First-principles data

[DFT-r2SCAN] Al-substituting Mo at the [001] symmetric tilt Σ5 (310) grain boundary in CsCl-type IrAl, solute at the Al site with the most free volume, 1 atom per 0.85 nm² (remark: not checked against measurements): ΔE_seg from a substitutional site in bulk IrAl (negative = attractive) = -1.83 eV